With DFT-PBEsol, we obtain for Ge2Si3C3Sn2 (R3m, no. 160) (+2% biaxial strain in the (0001) plane, other dimensions held) a nearest-neighbor distance averaged over all atoms of 2.112 Å, a shortest Sn–X distance (X in the first shell) of 2.193 Å and a maximum first-shell Sn–neighbour separation r_max of 2.233 Å. With DFT-PBE, we obtain for V6PtSi (Pm-3, no. 200) (-0.75% biaxial strain in the (001) plane) an atomic volume of 13.4 Å3/atom.